Calculated properties

Crystal	Space group	Case	Method	Density of electronic states g(E) within roughly 0.4 eV on either side of the Fermi level [states/eV per atom]
Ti3WO8	P2/m	-	WC	0.453
ScTiSnN	P63mc	neutral N vacancy, 32-atom cell	LDA	0.564